Compound & System & Method & Remark & Electric field in the film perpendicular to the interfaces (positive in the polarisation direction) [MV/cm] \\
\hline
Pt(111)/w-Al0.67Sc0.33N(0001)/Pt(111) capacitor in short circuit & 8 cation planes, zigzag-chain ordering, coherently strained fcc Pt, abrupt single-domain, Mo-substituted first electrode plane at the top interface, P toward the top interface & RPBE on r2SCAN+rVV10 geometries & not checked against measurements; an electrode reconstructed & -1.6 \\
a shorted capacitor of polar (Pca21) ZrO2 (111) between Ru(0001) electrodes & 6 cation planes thick, hcp Ru strained to fit the film, abrupt single-domain model, polarization counted from cubic fluorite, with 1/2 O removed and 1/2 N added for each outermost cation at its top interface, polarized away from the top interface & PBEsol on r2SCAN+rVV10 geometries & not checked against measurements & 1.8 \\
(001)-oriented tetragonal P4mm PbTiO3 sandwiched between SrO-terminated SrRuO3(001) (bottom) and Ag(001) (top), with the electrodes shorted & TiO2-ended film 17 cation planes thick, cubic perovskite SrRuO3 and fcc Ag in-plane matched to the film, abrupt single-domain, down-polarized state reached by spontaneous switching from up & TASK on r2SCAN+rVV10 geometries & not checked against measurements; the top electrode is strained by up to 5.0%; sensitive to the k-mesh; carriers spilled into the film in r2SCAN+rVV10, so barriers and fields reflect a pinned band edge, not the interface & -4.2 \\
short-circuited W(110)/Hf0.5Zr0.5O2(001)/W(110) capacitor with a polar Pca2_1 film & t = 8 cation layers, ordered alloy, ε_xx = ε_yy = +2%, bcc W strained to film, monodomain, abrupt interfaces, P = 0 for cubic fluorite & PBEsol on r2SCAN+rVV10 geometries & not checked against measurements & 3.4 \\